Compound & Symmetry & Case & Functional & Average partial charge from Bader analysis of 3 tin atoms 2.3 Å away from the defect center [e] & Bader partial charge q on one oxygen atom lying 2.5 Å from the defect center [e] & Average partial charge from Bader analysis of 6 oxygen atoms 2.8 Å away from the defect center [e] & Average partial charge from Bader analysis of 2 oxygen atoms 2.9 Å away from the defect center [e] & Average partial charge from Bader analysis of 2 oxygen atoms 3.2 Å away from the defect center [e] & Average partial charge from Bader analysis of 2 oxygen atoms 3.5 Å away from the defect center [e] \\
\hline
rutile SnO2 & P42/mnm & vacancy of O, charge +2 & r2SCAN & 2.48 & -1.25 & -1.26 & -1.27 & -1.26 & -1.28 \\